DFT results

formula; symmetry; functional; result
intermetallic LaScPd2Zn2; P-3m1; r2SCAN meta-GGA; "electrons per atom (filled shells, La 5d) 2.3; band centre from the Fermi level (filled shells, La 5d) -1.95 eV; electrons per atom (filled shells, La 4f) 0.2; band centre from the Fermi level (filled shells, La 4f) -1.65 eV; electrons per atom (filled shells, Sc 3d) 1.9; band centre from the Fermi level (filled shells, Sc 3d) -2.14 eV"
As4HfNiPd3TiZr; Pm; r2SCAN meta-GGA; "electrons per atom (filled shells, As 4p) 3.8; band centre from the Fermi level (filled shells, As 4p) -4.20 eV"
MgTiPtGa; F-43m; r2SCAN meta-GGA; "electrons per atom (filled shells, Ti 3d) 3.0; band centre from the Fermi level (filled shells, Ti 3d) -2.37 eV; electrons per atom (filled shells, Pt 5d) 9.1; band centre from the Fermi level (filled shells, Pt 5d) -4.11 eV; electrons per atom (filled shells, Ga 4s) 1.4; band centre from the Fermi level (filled shells, Ga 4s) -7.17 eV"
SrGaF5 (strontium gallium fluoride); P212121; r2SCAN meta-GGA; "electrons per atom (filled shells, Ga 4s) 0.4; band centre from the valence band top (filled shells, Ga 4s) -4.95 eV; electrons per atom (filled shells, Ga 4p) 0.5; band centre from the valence band top (filled shells, Ga 4p) -2.91 eV; electrons per atom (filled shells, F 2p) 5.7; band centre from the valence band top (filled shells, F 2p) -1.42 eV"
C5H6N2OS; P21/c; r²SCAN+rVV10; "electrons per atom (filled shells, C 2p) 2.4; band centre from the valence band top (filled shells, C 2p) -5.59 eV; electrons per atom (filled shells, H 1s) 0.6; band centre from the valence band top (filled shells, H 1s) -5.91 eV; electrons per atom (filled shells, O 2p) 4.7; band centre from the valence band top (filled shells, O 2p) -3.64 eV"
Cs2NaHgCl5 (cesium sodium mercury chloride); Cmc21; r²SCAN+rVV10; "electrons per atom (filled shells, Cs 5p) 6.0; band centre from the valence band top (filled shells, Cs 5p) -5.93 eV; electrons per atom (filled shells, Hg 5d) 10; band centre from the valence band top (filled shells, Hg 5d) -4.96 eV; electrons per atom (filled shells, Cl 3p) 5.7; band centre from the valence band top (filled shells, Cl 3p) -1.00 eV"
Bi4V2O11; P21/c; r2SCAN meta-GGA; "electrons per atom (filled shells, O 2p) 4.9; band centre from the valence band top (filled shells, O 2p) -2.42 eV"
La2TiRh4Sb3 (lanthanum titanium rhodium antimonide); P-4m2; r2SCAN meta-GGA; "electrons per atom (filled shells, La 5d) 2.2; band centre from the Fermi level (filled shells, La 5d) -2.39 eV; electrons per atom (filled shells, La 4f) 0.2; band centre from the Fermi level (filled shells, La 4f) -1.80 eV; electrons per atom (filled shells, Ti 3d) 2.7; band centre from the Fermi level (filled shells, Ti 3d) -1.86 eV"
GdLu3S6 (gadolinium lutetium sulfide); P21/m; r2SCAN meta-GGA; "electrons per atom (filled shells, S 3p) 4.7; band centre from the valence band top (filled shells, S 3p) -2.40 eV"
NaPbInCl6 (sodium lead indium chloride); P-31c; r²SCAN+rVV10; "electrons per atom (filled shells, Pb 6s) 2.0; band centre from the valence band top (filled shells, Pb 6s) -5.81 eV; electrons per atom (filled shells, Pb 6p) 1.2; electrons per atom (filled shells, In 5s) 0.8; band centre from the valence band top (filled shells, In 5s) -6.34 eV; electrons per atom (filled shells, In 5p) 1.4"
GeSc3Te2; C2/c; r2SCAN meta-GGA; "electrons per atom (filled shells, Sc 3d) 1.8; band centre from the Fermi level (filled shells, Sc 3d) -2.69 eV; electrons per atom (filled shells, Ge 4s) 1.5; band centre from the Fermi level (filled shells, Ge 4s) -8.69 eV; electrons per atom (filled shells, Ge 4p) 3.5; band centre from the Fermi level (filled shells, Ge 4p) -2.18 eV"
strontium zinc oxysulfide; Pnma; r2SCAN meta-GGA; "electrons per atom (filled shells, Zn 3d) 9.9; band centre from the valence band top (filled shells, Zn 3d) -5.16 eV; electrons per atom (filled shells, O 2p) 5.4; band centre from the valence band top (filled shells, O 2p) -1.90 eV; electrons per atom (filled shells, S 3p) 5.3; band centre from the valence band top (filled shells, S 3p) -1.54 eV"
C4H10INO; P21/c; r²SCAN+rVV10; "electrons per atom (filled shells, C 2p) 2.8; band centre from the valence band top (filled shells, C 2p) -5.80 eV; electrons per atom (filled shells, H 1s) 0.6; band centre from the valence band top (filled shells, H 1s) -5.86 eV; electrons per atom (filled shells, O 2p) 4.2; band centre from the valence band top (filled shells, O 2p) -3.92 eV"
Gd3Cu3Sb4 (gadolinium copper antimonide); I-43d; r2SCAN meta-GGA; "electrons per atom (filled shells, Sb 5s) 1.6; band centre from the valence band top (filled shells, Sb 5s) -9.57 eV; electrons per atom (filled shells, Sb 5p) 3.8; band centre from the valence band top (filled shells, Sb 5p) -2.86 eV"
intermetallic Zr2Au2InAl; Pm; r2SCAN meta-GGA; "electrons per atom (filled shells, Zr 4d) 3.0; band centre from the valence band top (filled shells, Zr 4d) -1.85 eV; electrons per atom (filled shells, Au 5d) 9.4; band centre from the valence band top (filled shells, Au 5d) -5.35 eV; electrons per atom (filled shells, In 5s) 1.2; band centre from the valence band top (filled shells, In 5s) -5.54 eV"
intermetallic CaPt2Ga2; I4/mmm; r2SCAN meta-GGA; "electrons per atom (filled shells, Pt 5d) 9.0; band centre from the Fermi level (filled shells, Pt 5d) -3.80 eV; electrons per atom (filled shells, Ga 4s) 1.3; band centre from the Fermi level (filled shells, Ga 4s) -7.14 eV; electrons per atom (filled shells, Ga 4p) 2.5; band centre from the Fermi level (filled shells, Ga 4p) -3.49 eV"
intermetallic Y2Pt4Ga3Al; P-4m2; r2SCAN meta-GGA; "electrons per atom (filled shells, Ga 4p) 2.3; band centre from the Fermi level (filled shells, Ga 4p) -3.62 eV; electrons per atom (filled shells, Al 3p) 2.1; band centre from the Fermi level (filled shells, Al 3p) -3.79 eV"
Rh4Sn3As (rhodium tin arsenide); Pm; r2SCAN meta-GGA; "electrons per atom (filled shells, As 4s) 1.6; band centre from the Fermi level (filled shells, As 4s) -11.70 eV; electrons per atom (filled shells, As 4p) 3.3; band centre from the Fermi level (filled shells, As 4p) -4.18 eV"
La2Ni4P3 (lanthanum nickel phosphide); I-4m2; r2SCAN meta-GGA; "electrons per atom (filled shells, P 3p) 3.8; band centre from the Fermi level (filled shells, P 3p) -4.26 eV"
Y2Mn3FeGe4; P-4m2; r2SCAN meta-GGA; "electrons per atom (filled shells, Y 4d) 2.1; band centre from the Fermi level (filled shells, Y 4d) -2.77 eV; electrons per atom (filled shells, Mn 3d) 5.7; band centre from the Fermi level (filled shells, Mn 3d) -3.09 eV; electrons per atom (filled shells, Fe 3d) 6.8; band centre from the Fermi level (filled shells, Fe 3d) -2.53 eV"
LaIr4Ga; P6/mmm; r2SCAN meta-GGA; "electrons per atom (filled shells, Ga 4s) 1.1; band centre from the Fermi level (filled shells, Ga 4s) -7.44 eV; electrons per atom (filled shells, Ga 4p) 2.2; band centre from the Fermi level (filled shells, Ga 4p) -4.12 eV"
Al3Au2HfIrTi2; Amm2; r2SCAN meta-GGA; "electrons per atom (filled shells, Au 5d) 9.5; band centre from the Fermi level (filled shells, Au 5d) -5.78 eV; electrons per atom (filled shells, Al 3p) 2.5; band centre from the Fermi level (filled shells, Al 3p) -3.52 eV"
TaWB3; Cmcm; r2SCAN meta-GGA; "electrons per atom (filled shells, Ta 5d) 4.0; band centre from the Fermi level (filled shells, Ta 5d) -5.04 eV; electrons per atom (filled shells, W 5d) 5.0; band centre from the Fermi level (filled shells, W 5d) -4.31 eV; electrons per atom (filled shells, B 2p) 2.5; band centre from the Fermi level (filled shells, B 2p) -6.53 eV"
CaZn2(AsO4)2; P-1; r2SCAN meta-GGA; "electrons per atom (filled shells, O 2p) 5.1; band centre from the valence band top (filled shells, O 2p) -2.30 eV"
Al2C2NTi5; R-3m; r2SCAN meta-GGA; "electrons per atom (filled shells, Ti 3d) 2.8; band centre from the Fermi level (filled shells, Ti 3d) -2.56 eV; electrons per atom (filled shells, Al 3p) 2.3; band centre from the Fermi level (filled shells, Al 3p) -2.72 eV; electrons per atom (filled shells, C 2p) 3.3; band centre from the Fermi level (filled shells, C 2p) -3.31 eV"
BaCoO8P2; C2/m; r²SCAN+U; "electrons per atom (filled shells, O 2p) 5.0; band centre from the valence band top (filled shells, O 2p) -2.89 eV"
intermetallic Sr2Pt3ZnAl4; P-4m2; r2SCAN meta-GGA; "electrons per atom (filled shells, Pt 5d) 9.2; band centre from the Fermi level (filled shells, Pt 5d) -3.72 eV; electrons per atom (filled shells, Zn 3d) 9.9; band centre from the Fermi level (filled shells, Zn 3d) -7.69 eV; electrons per atom (filled shells, Al 3p) 2.4; band centre from the Fermi level (filled shells, Al 3p) -3.09 eV"
K4La3BiS8 (potassium lanthanum bismuth sulfide); R-3m; r²SCAN+rVV10; "electrons per atom (filled shells, K 3p) 6.0; band centre from the valence band top (filled shells, K 3p) -12.59 eV; electrons per atom (filled shells, La 5d) 1.7; electrons per atom (filled shells, La 4f) 0.2; band centre from the valence band top (filled shells, La 4f) -0.71 eV; electrons per atom (filled shells, Bi 6s) 2.0"
Y2Te5O13; P-1; r²SCAN+rVV10; "electrons per atom (filled shells, Y 4d) 1.1; band centre from the valence band top (filled shells, Y 4d) -3.27 eV; electrons per atom (filled shells, Te 5s) 1.4; band centre from the valence band top (filled shells, Te 5s) -8.02 eV; electrons per atom (filled shells, Te 5p) 1.9; band centre from the valence band top (filled shells, Te 5p) -4.24 eV"
C13H10ClNO2; P-1; r²SCAN+rVV10; "electrons per atom (filled shells, C 2p) 2.7; band centre from the valence band top (filled shells, C 2p) -5.57 eV; electrons per atom (filled shells, H 1s) 0.6; band centre from the valence band top (filled shells, H 1s) -6.79 eV; electrons per atom (filled shells, O 2p) 4.5; band centre from the valence band top (filled shells, O 2p) -5.24 eV"
Ho4Ni2InGe4 (holmium nickel indium germanide); C2/m; r2SCAN meta-GGA; "electrons per atom (filled shells, In 5p) 2.1; band centre from the Fermi level (filled shells, In 5p) -3.04 eV; electrons per atom (filled shells, Ge 4s) 1.3; band centre from the Fermi level (filled shells, Ge 4s) -9.02 eV; electrons per atom (filled shells, Ge 4p) 3.1; band centre from the Fermi level (filled shells, Ge 4p) -3.01 eV"
ZrMn2Ge2 (zirconium manganese germanide); I4/mmm; r2SCAN meta-GGA; "electrons per atom (filled shells, Zr 4d) 3.1; band centre from the Fermi level (filled shells, Zr 4d) -2.37 eV; electrons per atom (filled shells, Mn 3d) 5.9; band centre from the Fermi level (filled shells, Mn 3d) -2.27 eV; electrons per atom (filled shells, Ge 4s) 1.3; band centre from the Fermi level (filled shells, Ge 4s) -9.76 eV"